DFT results

1. amorphous InGaZnO4 of low density (5.53 g/cm³), O atom (bonded to 1 Ga and 2 Zn; 3.69 Å from the defect) at an O vacancy (charge 0; the missing O was bonded to 2 Ga and 2 Zn; nearest metals Ga at 1.2 Å, Zn at 1.8 Å, Zn at 1.9 Å, Ga at 2.6 Å and Ga at 2.9 Å): LAK on r2SCAN geometries (remark: such values missed their lab check; a learned potential made the glass) quadrupole coupling C_Q of ¹⁷O 4.77 MHz